First-principles data

MgO5Zn4 (P3m1) was studied in Boltzmann equation in the hybrid HSE06, where its maximum-to-minimum directional phonon thermal conductivity ratio at 300 K from HSE06 equals 1.87, its lowest principal lattice thermal conductivity κ_lat at T = 300 K with the HSE06 hybrid functional equals 21.89 W/(m·K), its mean relative phonon linewidth at 300 K (HSE06) equals 0.9 % and its average lattice thermal conductivity at 300 K from the Boltzmann transport equation (HSE06) equals 34.55 W/(m·K).